Computed values

With HSE06 hybrid DFT, we obtain for a nanosheet of Zr3HfSe4Te4 (remark: doubtful: it includes the strain energy of another functional's geometry) a mixing energy relative to isostructural HfSeTe and ZrSeTe sheets of -0.140 meV/atom.